DFT results

La$_2$Pd$_2$Pt (Immm) by r²SCAN → mean Bader basin volume (La) 21.3 Å³, mean Bader basin volume (Pd) 22.8 Å³, mean Bader basin volume (Pt) 26.8 Å³
Y$_2$RuPtC (P4/mmm) by r²SCAN → states at the Fermi level per eV per atom of its element (Y 4d) 0.31, states at the Fermi level per eV per atom of its element (Ru 4d) 0.63, states at the Fermi level per eV per atom of its element (Pt 5d) 0.35, states at the Fermi level per eV per atom of its element (C 2p) 0.24